Computed values

When a 2D sheet of InBiSb₂Te₆ (in-plane εxx = εyy = -1.2%) is calculated with PBEsol (remark: doubtful), the conduction band minimum below the vacuum level is 4.6 eV. When a 2D sheet of Pt₂SnTeS₂Se₃ is calculated with PBEsol (remark: doubtful), the conduction band minimum below the vacuum level is 4.7 eV. When a 2D sheet of ordered MoSe₀.₅S₁.₅ (in-plane εxx = εyy = -0.8%) is calculated with HSE06@PBE, the conduction band minimum below the vacuum level is 3.6 eV. When a 2D sheet of WS₂ (tungsten(IV) sulfide) (uniaxially strained by +4.5% along a shortest lattice vector, transverse dimensions unchanged) is calculated with rSCAN, the conduction band minimum below the vacuum level is 4.5 eV. We ran PBE on a 2D sheet of GeTaVS₆ (uniaxial strain of +6% in the sheet plane, transverse to the shortest primitive vector, no Poisson relaxation) and found that its conduction band minimum below the vacuum level is 5.6 eV. When a 2D sheet of Mg₂GeBr₆ is calculated with HSE06@PBE, the conduction band minimum below the vacuum level is 2.9 eV. When a sheet of Sn3ZnO4 (+3% biaxial strain in its plane) is calculated with PBEsol (remark: doubtful), the conduction band minimum below the vacuum level is 2.8 eV. When a 2D sheet of PbI₂ (plumbous iodide) (in-plane εxx = εyy = -1%) is calculated with TPSS, the conduction band minimum below the vacuum level is 3.8 eV. We ran LDA on a 2D sheet of GaSbSe₃ (remark: doubtful) and found that its conduction band minimum below the vacuum level is 5.1 eV. We ran SCAN on a 2D sheet of SnSr₃O₄ (remark: doubtful) and found that its conduction band minimum below the vacuum level is 2.3 eV. We ran RPBE on a sheet of HfSSe (remark: doubtful) and found that its conduction band minimum below the vacuum level is 4.8 eV. We ran HSE06@PBE on a 2D sheet of GeS (germanium(II) sulfide) (in the unit cell of GeSe) and found that its conduction band minimum below the vacuum level is 3.3 eV.